Simulation summary

Calculations on the complex formed by an aluminum atom occupying a silicon lattice site and interstitial hydrogen (Al_{Si}–H_{i}) in beta-Si3N4 [P6_3/m] (charge 0, atom: N with 2 Si at 1.69 Å and 1 Al at 1.80 Å, 1.8 Å from the defect) with DFT (r2SCAN) yield a ground-state Bader charge of N of -2.32 e and a Δq_Bader(N) relative to the pristine bulk of -0.01 e. With r²SCAN on r²SCAN+rVV10 geometries, we obtain for an N atom (in C2H7AlN; bonded to 2 H and Al; accepting 2 H bonds from N, donating an H bond to N) of the adsorbed product of the step N-AlEt2* + NH3 → N-AlEt(NH2)* + C2H6 (earlier: AlEt3 monomer binds at N-H and loses Et as C2H6) on NH2/H-terminated AlN(10-10) (one NH2 on each top-layer Al, one H on each top-layer N) (surface coverage 1.08 nm⁻²) (remark: the product may have lower forms) a ground-state Bader charge of N of -1.61 e, a q_Bader(N) with the core hole (hole charge included) of -1.40 e and a Bader electron gain ΔN of the adsorbate in response to core ionization (overestimates the transferred charge) of 0.19.